Simulation summary

At the r²SCAN level, VPd4Au (Pmmm) shows a logarithmic volume derivative of the magnetic moment of 2.29 and a bulk modulus B of 177 GPa.

At the r²SCAN level, Nb5O9 (P-1) shows a logarithmic volume derivative of the magnetic moment of 2.18 and a bulk modulus B of 189 GPa.

At the r²SCAN level, Mn3Zn11 (Immm) shows a logarithmic volume derivative of the magnetic moment of 0.43 and a bulk modulus B of 87.9 GPa.

According to r²SCAN, Sc4CoAu3 (P4/mmm) has a logarithmic volume derivative of the magnetic moment of 1.21 and a bulk modulus B of 112 GPa.

According to r²SCAN, Sr4Ca3Ag (P4/mmm) has a logarithmic volume derivative of the magnetic moment of 11.6 and a bulk modulus B of 16.5 GPa.

According to r²SCAN, LaCo4B (P6/mmm) has a logarithmic volume derivative of the magnetic moment of 2.45 and a bulk modulus B of 127 GPa.

At the r²SCAN level, Mn5ON4 (Immm) shows a logarithmic volume derivative of the magnetic moment of 0.65 and a bulk modulus B of 177 GPa.

According to r²SCAN, HfWMn4 (F-43m) has a logarithmic volume derivative of the magnetic moment of 1.60 and a bulk modulus B of 114 GPa.